DFT results

DFT-r2SCAN run on Sm3Ir4Si4 [Immm] finished: volume = 19 Å³ per atom
DFT-r2SCAN run on Sc2Pd5Ge3 [Cmc2_1] finished: volume = 16 Å³ per atom
DFT-PBEsol run on La16MnPd31B32C16 [I-42m] finished: volume = 13 Å³ per atom
DFT-r2SCAN run on TiRe3 [P4/mmm] finished: volume = 15 Å³ per atom